According to HSE, Na2VO3 (space group Cmc2_1, #36) has a calculated min. direct gap of 2.94 eV. According to r2SCAN+rVV10, CsNb3SnSb2 (space group P-3m1) has a cell volume per atom of 27.1 Å³/atom. At the r2SCAN+rVV10 level, Cu3Be2B3Te8 (space group Pc, #7) shows a formation energy per atom of -0.02 eV per atom. According to r2SCAN+U, Ni4FeO5 (space group I4/m) has a formation energy per atom of -1.27 eV per atom. At the r2SCAN+rVV10 level, A15 Nb3Ge(310) surface shows a surface formation energy of 2.44 J/m^2. At the r²SCAN level, BaCd4Al12Se9S12 (space group Fmm2, #42) shows a net magnetic moment μ of 0.00 μ_B/atom. At the r2SCAN+rVV10 level, the (001) surface of Cu2MgSiTe4 (space group I-42m) shows a surface formation energy of 0.45 J/m^2. According to r2SCAN+rVV10, CaY14HfON15 (space group P4mm, #99) has a mass per unit volume of 6.13 g cm⁻³, an energy relative to competing phases of 20 meV/atom, a cohesive energy per atom of 6.62 eV per atom and a total DOS at the Fermi energy of 0.07 per eV per atom. At the r2SCAN+rVV10 level, CsIn2GaTh3Te3 (space group C2/m, #12) shows a mass per unit volume of 7.05 g cm⁻³, an energy relative to competing phases of 39 meV/atom, a cohesive energy per atom of 4.58 eV per atom and a total DOS at the Fermi energy of 0.24 per eV per atom. According to r²SCAN, Li11Zr24N36H (space group Pmm2, #25) (no spin) has a cell volume per atom of 11.8 Å³/atom. According to r²SCAN, Ti4Co9Al3 (space group I4/mmm, #139) has a cell volume per atom of 12.3 Å³/atom. According to r²SCAN, defect pyrochlore CsTaTeO6 (space group Imma, #74) has a cell volume per atom of 15.3 Å³/atom. According to r2SCAN+U, Mg4MnO5 (space group I4/m, #87) has a modulus of rigidity (G) of 116 GPa and a modulus of elasticity of 281 GPa. According to r2SCAN+rVV10, LiBiO3 (space group R-3, #148) has a formation energy per atom of -1.35 eV per atom. At the r²SCAN level, Ti2SiSeS (space group P4/nmm, #129) shows a mass per unit volume of 4.69 g cm⁻³, an energy relative to competing phases of 34 meV/atom, a cohesive energy per atom of 5.10 eV per atom and a total DOS at the Fermi energy of 0.44 per eV per atom. At the GGA-PBEsol level, Zr4O5N2 (space group C2/m, #12) shows a formation energy per atom of -2.86 eV per atom. According to r²SCAN, Ti2Ta2Re2AgIn (space group Pmma) has a bulk modulus of 156 GPa. At the r²SCAN level, Ni6SnSb(001) surface (space group Pmm2, #25) (no spin) shows a surface formation energy of 1.28 J/m^2. According to HSE, Al4As2Se3 (space group Imm2, #44) has a calculated energy band gap of 2.15 eV. At the r²SCAN level, Mn2FeAl (space group Imm2, #44) shows a formation energy per atom of -0.16 eV per atom. According to r2SCAN+rVV10, Ta4Se9 (space group R3m) has a mass per unit volume of 7.03 g cm⁻³, an energy relative to competing phases of 129 meV/atom, a cohesive energy per atom of 5.19 eV per atom and a total DOS at the Fermi energy of 0.60 per eV per atom. According to r²SCAN, Nd3Ru4Ge13 (space group Pm-3n) has a formation energy per atom of -0.42 eV per atom. According to r²SCAN, Cu2SeS (space group P-4m2) has a mass per unit volume of 5.32 g cm⁻³, an energy relative to competing phases of 16 meV/atom, a cohesive energy per atom of 3.55 eV per atom and a total DOS at the Fermi energy of 0.82 per eV per atom. At the the study of adsorption in HSE06 (starting from r2SCAN's structures) level, ScHfC2(10-14) surface (space group R-3m, #166) shows a HSE06-calculated hydrogen adsorption energy ΔE_H of -1.77 eV. According to r²SCAN, GeAs(001) surface (space group C2/m, #12) has a surface formation energy of 0.04 J/m^2. According to r²SCAN, Ta35WN18(001) surface (space group P1, #1) has a surface formation energy of 2.89 J/m^2. According to HSE, Ca3SiO5 (space group P4/ncc, #130) has a calculated min. direct gap of 5.72 eV. At the r2SCAN+rVV10 level, Sc3TiRh4SbTe3(210) surface (space group P-43m, #215) (remark: may be polar) shows a surface formation energy of 1.57 J/m^2. According to r²SCAN, Zn2PtO4(100) surface (space group P4_122, #91) has a surface formation energy of 1.55 J/m^2. At the r2SCAN+DMFT at 600 K with a fixed double counting, paramagnetic level, CaCoC2 (space group Amm2) (double counting: fixed, kelvin: 600) shows a paramagnetic DMFT band gap of 0.0 eV. According to r²SCAN, SnGeSi8 (space group Cm) has a cell volume per atom of 21.6 Å³/atom. According to vdW-DF3-opt2, Sr6Pb12(OH)4S15Br2 (space group C2/m) has a mass per unit volume of 5.95 g cm⁻³ and an energy relative to competing phases of 22 meV/atom.